Calculated properties

Formula  Space group  Theory  Mean Bader basin volume (K) [Å³]  Mean Bader basin volume (Al) [Å³]  Mean Bader basin volume (W) [Å³]  Mean Bader basin volume (O) [Å³]
potassium aluminum tungsten oxide (K5AlW6O22)  C2  r²SCAN  20.4  3.6  9.7  16.3